Calculated properties

1. Na3SbS4 [I-43m]: r²SCAN formation enthalpy -0.9 eV atom⁻¹
2. NaCl-type VH: r²SCAN formation enthalpy -0.2 eV atom⁻¹
3. Ni8In3Bi [P-6m2]: vdW-DF-C09 formation enthalpy 0.1 eV atom⁻¹
4. In3P2Sb [Imm2]: MACE-MPA-0 (machine-learned potential) formation enthalpy -0.2 eV atom⁻¹